DFT results

* trizinc diarsenate (Zn<sub>3</sub>(AsO<sub>4</sub>)<sub>2</sub>) (P2<sub>1</sub>/c, no. 14), substitutional molybdenum impurity at the arsenic site (MoAs): HSE06 hybrid DFT (+1/0) charge transition level above the VBM 3.66 eV, (+1/0) charge transition level below the CBM 0.72 eV, (0/-1) charge transition level above the VBM 3.94 eV, (0/-1) charge transition level below the CBM 0.44 eV
* AgCuGa<sub>2</sub>Te<sub>2</sub>Se<sub>2</sub> (C2, no. 5), substitutional magnesium impurity at the copper site (MgCu): HSE06 hybrid DFT (+1/0) charge transition level above the VBM 1.19 eV, (+1/0) charge transition level below the CBM 0.00 eV
* SrTe<sub>3</sub>O<sub>8</sub> (P4<sub>2</sub>/m, no. 84), tellurium vacancy (VTe): DD-RSH-CAM (-1/-4) charge transition level above the VBM 2.08 eV, (-1/-4) charge transition level below the CBM 2.46 eV
* Al<sub>7</sub>BN<sub>8</sub> (Cm, no. 8), interstitial phosphorus (P<sub>i</sub>): DD-RSH-CAM (+1/0) charge transition level above the VBM 3.65 eV, (+1/0) charge transition level below the CBM 2.32 eV, (0/-1) charge transition level above the VBM 3.79 eV, (0/-1) charge transition level below the CBM 2.17 eV, (-1/-3) charge transition level above the VBM 4.69 eV, (-1/-3) charge transition level below the CBM 1.27 eV
* germanium disulphide (GeS<sub>2</sub>) (I-42d, no. 122), sulfur vacancy (VS): DD-RSH-CAM (+2/0) charge transition level above the VBM 1.31 eV, (+2/0) charge transition level below the CBM 3.12 eV, (0/-1) charge transition level above the VBM 2.86 eV, (0/-1) charge transition level below the CBM 1.57 eV, (-1/-2) charge transition level above the VBM 3.00 eV, (-1/-2) charge transition level below the CBM 1.42 eV
* magnesium imide (MgNH) (P6/m, no. 175), nitrogen vacancy (VN), on the 6j site with fractional coordinates 0.14, 0.63, 0: r2SCAN with HSE06 band edges (remark: further charges may be stable) (+1/0) charge transition level above the VBM 3.39 eV, (+1/0) charge transition level below the CBM 0.12 eV
* Ba2Ca(BO3)2 (C2/m), Ba vacancy: r2SCAN with HSE06 band edges (remark: further charges may be stable) (-1/-2) charge transition level above the VBM 1.68 eV, (-1/-2) charge transition level below the CBM 4.22 eV
* CuMgInTe<sub>3</sub> (Cm, no. 8), indium antisite on the magnesium site (InMg): HSE06 hybrid DFT (+1/0) charge transition level above the VBM 1.40 eV, (+1/0) charge transition level below the CBM 0.02 eV
* α-TeO2 (P41212), O vacancy: DD-RSH-CAM (remark: further charges may be stable) (+2/0) charge transition level above the VBM 2.28 eV, (+2/0) charge transition level below the CBM 2.66 eV
* SrMgSi (Pnma, no. 62), magnesium self-interstitial (Mg<sub>i</sub>): DD-RSH-CAM (remark: further charges may be stable) (+2/+1) charge transition level above the VBM 0.24 eV, (+2/+1) charge transition level below the CBM 0.03 eV, (+1/0) charge transition level above the VBM 0.27 eV, (+1/0) charge transition level below the CBM 0.00 eV
* yttrium vanadate (YVO<sub>4</sub>) (Cmcm, no. 63), substitutional fluorine impurity at the oxygen site (F<sub>O</sub>), on the 8f position with (x, y, z) = (0, 0.26, 0.06): r2SCAN with HSE06 band edges (remark: further charges may be stable) (+1/0) charge transition level above the VBM 3.48 eV, (+1/0) charge transition level below the CBM 1.40 eV
* Pb<sub>3</sub>ZrTi<sub>2</sub>O<sub>9</sub> (Pmm2, no. 25), substitutional europium impurity at the lead site (EuPb), 1a (0, 0, 0): r2SCAN with HSE06 band edges (+1/0) charge transition level above the VBM 1.72 eV, (+1/0) charge transition level below the CBM 1.67 eV